DFT (PBEsol) run on GeSi5N8 in F-43m finished: mean electron effective mass = 0.41 electron masses
rVV10 run on C14H14N4O4 in P-1, at 4 GPa (remark: doubtful) finished: mean electron effective mass = 1.98 electron masses
DFT (PBEsol) run on Cl6 Hg1 Rb1 Tl1 in P312, no. 149 finished: mean electron effective mass = 0.75 electron masses
r2SCAN+D3(BJ) run on C8H4N2S2 in P2_1/c, no. 14, under an applied pressure of 3 GPa (remark: doubtful) finished: mean electron effective mass = 3.72 electron masses
r2SCAN+rVV10 run on Ge1 O5 Sc2 in C2/c, no. 15, -2% [010] uniaxial strain finished: mean electron effective mass = 0.89 electron masses
hybrid DFT (HSE06) run on Cd1 Ge1 Se4 Zn1 in I-4, no. 82, (001) plane strained biaxially by -3% finished: mean electron effective mass = 0.17 electron masses
rev-vdW-DF2 run on Ag2 C2 Ca1 O6 in P-3, no. 147 finished: mean electron effective mass = 0.68 electron masses
mBJ run on In6 Mo1 O12 in R-3, no. 148 (remark: doubtful) finished: mean electron effective mass = 4.06 electron masses
GLLB-SC run on Al1 Ga1 N2 in Cm, no. 8 finished: mean electron effective mass = 0.26 electron masses
HSE06+D3 run on C34H44 in P-1, no. 2 (remark: doubtful) finished: mean electron effective mass = 4.55 electron masses
DFT (r2SCAN) run on Ge1 O4 Sr2 in Fddd, no. 70, +1.6% [100] uniaxial strain finished: mean electron effective mass = 0.40 electron masses
DFT (LDA) run on Hg1 K4 P2 in R-3m, no. 166, biaxially strained by +1% in the (11-20) plane, cell otherwise fixed finished: mean electron effective mass = 0.29 electron masses
r2SCAN+D3(BJ)-ATM run on CCl3F3Si in C2/m, +2.4% uniaxial strain along [100], other dimensions held finished: mean electron effective mass = 2.12 electron masses
DFT (r2SCAN) run on Ag2 S3 Si1 in P2_1/c, no. 14, [010] axis strained by +3%, remaining dimensions unchanged finished: mean electron effective mass = 0.26 electron masses
HLE16 run on Br1 Ni1 Se1 in C2/m, no. 12 (remark: doubtful: the gap is so narrow that the bands may be inverted) finished: mean electron effective mass = 0.81 electron masses
DFT (r2SCAN) run on O3 S1 Sr1 in P2_1/m, no. 11 finished: mean electron effective mass = 1.02 electron masses
DFT (LDA) run on Cd1 Pb1 Se2 in P3m1, no. 156, under an applied pressure of 6 GPa finished: mean electron effective mass = 0.72 electron masses
DFT (PBEsol) run on Al1 In1 N2 in P3m1, no. 156 finished: mean electron effective mass = 0.14 electron masses
rev-vdW-DF2 run on Al3 In3 S2 Te4 in Cm, no. 8, in the unit cell of In3Ga3S2Te4 finished: mean electron effective mass = 0.24 electron masses
DFT (r2SCAN) run on In2Al5P6As in R3m, +1.5% biaxial strain in the (11-20) plane (remark: doubtful) finished: mean electron effective mass = 0.35 electron masses
DFT (LDA) run on Ag1 Ga1 O8 Se2 in C2/m, no. 12, [001] axis strained by +3.6%, remaining dimensions unchanged finished: mean electron effective mass = 0.41 electron masses
DFT (r2SCAN) run on Cu2ZnZrSSe3 in P1 finished: mean electron effective mass = 0.60 electron masses
HSE06+D3 run on C10H10F6ClN2P in C2/m, no. 12, [100], [010] shear strain component = +1.5% finished: mean electron effective mass = 3.42 electron masses
DFT (PBEsol) run on Ga1 S1 in Pnnm, no. 58 finished: mean electron effective mass = 0.36 electron masses